PBE0-D3(BJ)//ωB97X-D3(BJ) run on the gas-phase ion-pair formation e⁻ + MoCl3I → MoCl3⁺ + I⁻ + e⁻ (remark: not checked against measurements) finished: thermochemical threshold energy at 0 K = 8.20 eV
ωB97M-V//ωB97X-D3(BJ) run on electron-impact ion-pair formation from gas-phase AlF3 giving AlF2⁺ and F⁻ (remark: not checked against measurements) finished: thermochemical threshold energy at 0 K = 11.88 eV